Computed values

ωB97M-V//PBE0-D3(BJ) run on gas-phase reaction [TaEt5]2 → 2 TaEt5 (remark: not checked against measurements; the dimer is a loose pair) finished: Δ_dissH(298 K) = 6.0 kJ mol⁻¹, Gibbs energy change on reaction at 298 K and 1 bar = -35 kJ mol⁻¹, Gibbs energy change on reaction at 500 K and 1 bar = -72 kJ mol⁻¹, Gibbs energy change on reaction at 700 K and 1 bar = -109 kJ mol⁻¹
HSE06 on r2SCAN+rVV10 geometries run on a free-standing (100) film of 3 cation layers cut from body-centred tetragonal (P42/mnm) AlN, indexed on a 5.3 × 5.3 × 3.1 Å cell, bare (remark: not checked against measurements; the k-mesh can miss a band edge) finished: electron affinity E_vac − E_C (bulk E_C, avg. of both faces) = 1.31 eV
PBE0-D3(BJ)/SMD//B3LYP-D4 run on HF2⁻-mediated Si–N bond breaking in the Si(OH)3-N(SiH3)2 cluster model of silicon nitride in water, 3 further explicit waters, etchant at 1 mol/L, associative path (remark: this method missed its lab check; the change with temperature is unreliable; ωB97M-V's Si-N barriers are far below those from measured etch rates) finished: log10 of the Eyring rate constant per bond (s⁻¹) at 80 °C and 1 M etchant = 1.3
transition-state theory on ωB97M-V//r2SCAN+rVV10 run on amorphous Al2O3 with 7.2 OH per nm², reaction O-H* + WOCl4 → O-WOCl3* + HCl, 1.11 nm² cell, gas at 10 Pa (remark: r2SCAN+rVV10 missed its lab check on sticking probabilities; a higher saddle may lie on the way; one patch of a glass that a learned potential made; other bonds change too; the slab has a lower form) finished: log10 of the back-reaction rate constant in s⁻¹ at 250 °C = 6.4, decadic logarithm of the reaction probability per incident molecule at 250 °C = 0.0
DD-PBE0 on HSE06 geometries run on bixbyite In2O3 (space group Ia-3), Mg on In's site, charge 0, spin 1/2, on the In site with 6 O at a mean 2.19 Å, about C2 symmetry, nucleus: Mg with 6 O at 2.09 to 2.17 Å, part of the defect, 2.09 Å from the atom with the most spin (remark: a lower, rearranged state exists) finished: atomic spin population (Voronoi partitioning) = -0.008 electrons
r2SCAN + Boltzmann transport with a constant relaxation time run on TlPd3H (space group Pm-3m, no. 221), r2SCAN structure (remark: this method missed its lab check on Hall coefficients for a constant mean free path; the mean Hall coefficient's sign depends on the scattering that is assumed) finished: ordinary R_H at 295 K (low-field limit, negative if electron-like) = -7.94 ×10⁻¹⁰ m³/C
LDA on r2SCAN+rVV10 geometries run on free-standing (001) slab of polar orthorhombic (Pca21) HfO2 with 6 cation layers, polar axis c, with 2 × (O replaced by 2 F) on each face per 26 Å² cell, faces named by its polarization as cut (remark: not checked against measurements) finished: energy of the parent bulk crystal relative to the bulk monoclinic (P21/c) phase = 48.6 meV per cation
r²SCAN run on diffusion of the Si vacancy along the Σ3 (111)[1-10] symmetric tilt grain boundary in fluorite NiSi2 (remark: not checked against measurements) finished: ΔE_m ([1-10]) = 1.22 eV, ΔE_m ([11-2]) = 1.22 eV, minimum migration barrier over directions, relative to the bulk value = -0.16 eV, migration barrier in the easiest direction minus the bulk's, plus the segregation energy = 0.90 eV
r2SCAN+rVV10 run on bare Mo(110) surface, surface Mo atom (bonded to 10 Mo, and to Si of the adsorbate; 0.1 Å below the adsorbate-free surface's top heavy atom) beside the adsorbed product of the step SiCl4 → SiCl3* + Cl*, coverage 0.89 per nm² (remark: the product may have lower forms) finished: lower end of the Mo–Mo bond-length range = 2.65 Å, largest bonded Mo–Mo distance = 3.20 Å, bond length between surface Mo and adsorbate Si = 2.39 Å
r²SCAN run on a-In-Ga-Zn-O (In:Ga:Zn = 2:1:2) containing an H_i defect, 161-atom sample no. 7 (remark: a learned potential made the glass; not checked against measurements; the RPA puts such levels lower in energy) finished: depth of the (+1/-1) level below the conduction band edge with each charge state at its most stable site and only the hydride counted at -1 = -1.20 eV
r2SCAN+rVV10//rev-vdW-DF2 run on *AlH(CH3)Cl → *AlHCl + *CH3 on the Al-terminated (110) facet of Al3Ta (remark: this method puts whole depositions too far uphill) finished: reaction energy relative to isolated adsorbed species, without coadsorbate interactions = 0.79 eV
ωB97M-V with measured sublimation enthalpies and rev-vdW-DF2's formation energy of the solid run on reaction Ru(acac)2(CO)2(g) + 8 AlH3(N(CH3)3)(g) → RuAl6(s) + 2 AlH2(acac)(g) + 8 N(CH3)3(g) + 2 CO(g) + 10 H2(g), acac: acetylacetonate (remark: this method missed its lab check) finished: enthalpy of reaction at 298 K = -2.80 eV
PBEsol ΔSCF on r2SCAN+rVV10 geometries run on bare Rh(111) surface, O atom (in CO; bonded to C) of reacted Co(CO)3(NO) (split into C2CoNO3 (on Rh) and CO (on Rh)), coverage 1.01 per nm² (remark: its lab check passed, but had no case like this; other products may be lower) finished: O 1s core-level binding energy relative to E_F (calibrated against one experimental peak) = 530.43 eV
a mean-field microkinetic model on rev-vdW-DF2 (worse than guessing on published processes) run on thermal atomic layer deposition of NiSi on Ni/Si-terminated NiSi(111) using Ni(Me-amd)2 followed by SiH3Cl, doses: 10 Pa for 2 s then 100 Pa for 10 s, with 5 s purges, Me-amd: N,N'-dimethylacetamidinate (remark: this model missed its lab check; growth from the precursor alone may be false; the precursor already loosens a ligand as it lands; the model has no sink for the precursor's carbon, so any that stays limits growth; no growth of NiSi, with solid C favoured; that may be false, as this functional puts deposition too far uphill) finished: net GPC (Ni, 100 °C) = 0.00 atoms/nm², net GPC (Si, 100 °C) = 0.00 atoms/nm²
PBE0-D3(BJ) run on gas-phase reaction ZrCl3(NHEt) → ZrHCl3 + HN=CHMe (remark: not checked against measurements; the saddle lies below the separated products) finished: ΔH^‡(298 K), single step = 164.4 kJ mol⁻¹, activation entropy ΔS‡ at T = 298 K and p = 1 bar for a single step = -14 J/(mol K)
r2SCAN+rVV10 run on Zn0.67Mg0.33O in the flat-layer P6_3/mmc-type hexagonal structure (planarity imposed), 16.7% of cation sites occupied by Be, stress-free, one quasi-random Zn24Mg16Be8O48 cell finished: V per cation = 20.90 Å^3, axial ratio c/a = 1.344